DFT results

Calculations on BaMgSn3 (space group I4mm) with r²SCAN yield an unscreened intraband plasma energy of 5.20 eV, a minimum unscreened plasma energy over polarizations of 1.45 eV, a lowest-energy plasmon of 11.15 eV, a percentage of solar radiation absorbed by an opaque slab of 41 %, a T_lum (film thickness 10 nm) of 21 % and an energy width ΔE of the hyperbolic window of 0.70 eV.

Calculations on Ca2Rh3PdGe4 (space group P-4m2) with r²SCAN yield an unscreened intraband plasma energy of 4.04 eV, a minimum unscreened plasma energy over polarizations of 2.95 eV, a lowest-energy plasmon of 14.91 eV, a localised surface plasmon Q factor (−ε_1/ε_2) for 633 nm light of 1.1, a percentage of solar radiation absorbed by an opaque slab of 34 % and a T_lum (film thickness 10 nm) of 42 %.

Calculations on Ca2Pd2AgAu5 (space group P4/mbm) with r²SCAN yield an unscreened intraband plasma energy of 4.61 eV, a minimum unscreened plasma energy over polarizations of 4.13 eV, a localised surface plasmon Q factor (−ε_1/ε_2) for 633 nm light of 0.52, a percentage of solar radiation absorbed by an opaque slab of 35 %, a T_lum (film thickness 10 nm) of 39 % and an energy width ΔE of the hyperbolic window of 0.00 eV.

With r²SCAN, we obtain for the dysprosium nickel indium germanide Dy4Ni2InGe4 (space group C2/m, #12) an unscreened intraband plasma energy of 2.55 eV, a minimum unscreened plasma energy over polarizations of 2.15 eV, a lowest-energy plasmon of 15.31 eV, a percentage of solar radiation absorbed by an opaque slab of 49 %, a T_lum (film thickness 10 nm) of 23 % and an energy width ΔE of the hyperbolic window of 0.00 eV.

Calculations on the V-Au compound VAu7 (space group Fm-3m, #225) with r²SCAN yield an unscreened intraband plasma energy of 4.82 eV, a localised surface plasmon Q factor (−ε_1/ε_2) for 633 nm light of 1.5, a percentage of solar radiation absorbed by an opaque slab of 29 %, a T_lum (film thickness 10 nm) of 34 % and an interband ε_2 averaged over 800–2500 nm of 54.

With r²SCAN, we obtain for the cobalt iridium sulfide Co8IrS8 (space group Fm-3m, #225) an unscreened intraband plasma energy of 2.00 eV, a lowest-energy plasmon of 4.90 eV, a transparency window width above the plasmon energy of 0.00 eV, a percentage of solar radiation absorbed by an opaque slab of 46 %, a T_lum (film thickness 10 nm) of 18 % and an interband ε_2 averaged over 800–2500 nm of 30.

With r²SCAN, we obtain for the Ba-Ag-Au compound BaAg2Au9 (space group R-3m, #166) an unscreened intraband plasma energy of 4.96 eV, a minimum unscreened plasma energy over polarizations of 4.58 eV, a localised surface plasmon Q factor (−ε_1/ε_2) for 633 nm light of 0.58, a percentage of solar radiation absorbed by an opaque slab of 37 %, a T_lum (film thickness 10 nm) of 35 % and an energy width ΔE of the hyperbolic window of 0.00 eV.

Calculations on the strontium nickel gallium silicide Sr2Ni4Ga3Si (space group P-4m2, #115) with r²SCAN yield an unscreened intraband plasma energy of 4.15 eV, a minimum unscreened plasma energy over polarizations of 2.77 eV, a lowest-energy plasmon of 13.15 eV, a localised surface plasmon Q factor (−ε_1/ε_2) for 633 nm light of 0.69, a percentage of solar radiation absorbed by an opaque slab of 34 % and a T_lum (film thickness 10 nm) of 35 %.